formula; symmetry; theory; optical dielectric constant entering the Fröhlich polaron model; static dielectric constant used in the polaron calculation
Ti₂O₃F₂; Immm; DFT (r2SCAN); 4.29; 35.3
GaAl3N4; Pmn21; DFT (r2SCAN); 4.47; 8.6